{"formula": "(11-27)[1-100] symmetrical tilt boundary in hexagonal close-packed rhenium", "xc": "PBEsol + SOC + Landauer transport", "remark": "the same calculation in r2SCAN missed its lab check; may depend on the cell's size", "RA product [fΩ m²]": 1.41, "mean electron reflection probability [%]": 59.0, "area-normalized Landauer conductance [×10¹⁵ S/m²]": 0.4184}
{"formula": "bcc Mo(001) / Cu-terminated θ-CuAl2(001) junction", "case": "listed from the bottom up, matched at 4:1 surface cells, strained by up to 2.5%, each crystal's close-packed rows turned from the last one's by 45°", "xc": "LAK + Landauer transport", "remark": "the same calculation in r2SCAN missed its lab check on sharp joins of pure metals; an idealized interface; a layer is distorted or partly rebuilt; a lower structure may exist", "RA product [fΩ m²]": 4.04, "R̄ (incident from bottom Mo) [%]": 83.7, "mean electron reflection probability for incidence from the upper CuAl2 [%]": 80.5, "area-normalized Landauer conductance [×10¹⁵ S/m²]": 0.2031}
{"formula": "the (32-54) twin boundary in WC-type MoP", "xc": "LAK + Landauer transport", "remark": "the same calculation in r2SCAN missed its lab check on pure metals' clean boundaries", "RA product [fΩ m²]": 2.11, "mean electron reflection probability [%]": 58.3, "area-normalized Landauer conductance [×10¹⁵ S/m²]": 0.2771}